First-principles data

LC-ωPBE-D3(BJ)/SMD//B3LYP-D4 with no outer waters predicts that the aqueous equilibrium [Sn(H2O)5]²⁺ + I⁻ ⇌ [SnI(H2O)5]⁺ (remark: the same calculation in ωB97M-V/SMD missed its lab check; the method's mean absolute error on like measurements is 10.4 log units; a structure keeps a stray imaginary mode) has a lg K for complex formation at 25 °C of 4.2.
LC-ωPBE-D3(BJ)/SMD//B3LYP-D4 with no outer waters predicts that [Rh(H2O)6]^3+ + NH3 <=> [Rh(NH3)(H2O)5]^3+ + H2O (aqueous) (remark: the same calculation in ωB97M-V/SMD missed its lab check; the method's mean absolute error on like measurements is 10.4 log units) has a lg K for complex formation at 25 °C of 15.4.